First-principles data

Compound, Symmetry, Theory, Remark, Conduction-band effective mass [m₀]
Mg6SiO8, "Fm-3m, #225", LDA+U, -, 0.39
Sr4SeTe2S, "Cmmm, #65", TASK, -, 0.37
AgAlSiO4, "I-4, #82", r2SCAN, -, 0.46
Mg4Pb2Se5S, C2/m, PBEsol, doubtful, 0.29